DFT results

With r2SCAN, we obtain for LaPd4Zn8 (No. 139) a spectral extent of optical hyperbolicity of 0.00 eV and an interband ε_2 averaged over 800–2500 nm of 41.
Calculations on C12H10N2O (No. 7) with r2SCAN+rVV10 yield an E_form of -0.09 eV atom⁻¹.
Calculations on Ti4Fe3Ni (No. 47) with r2SCAN (remark: metallic, and in good metals electrons carry most of the heat) yield a B/G ratio of 1.71, a longitudinal speed of sound of 5.92 km/s, a shear wave velocity of 3.39 km/s, an average sound velocity of 3.77 km/s, a Debye temperature of 474 K and a minimum lattice thermal conductivity κ_min of 1.3 W/m·K.
Calculations on CaCo2Ga (P63/mmc) with r2SCAN + SOC yield an orbital contribution to the Co magnetic moment with spins oriented along the c axis of 0.061 μB and a Co orbital magnetic moment (spin quantization axis along a) of 0.061 μB.